Computed values

thermal ALD of Rh on Rh(211) from Rh(acac)(cod), then O3, then H2, doses: 10 Pa for 2 s then 100 Pa for 10 s then 100 Pa for 10 s, with 5 s purges, acac: acetylacetonate, cod: 1,5-cyclooctadiene
functional: a mean-field microkinetic model on rev-vdW-DF2 (worse than guessing on published processes)
remark: this model missed its lab check; every site acts as a step edge in the model; the precursor already loosens a ligand as it lands; the model has no sink for the precursor's carbon, so any that stays limits growth; saturation is unsure, as dense layers rebuild the surface; the precursor may go on decomposing, so the real window may end far lower; the film may be impure
lower bound of the atomic layer deposition temperature window, scanned over 50–400 °C: 150 °C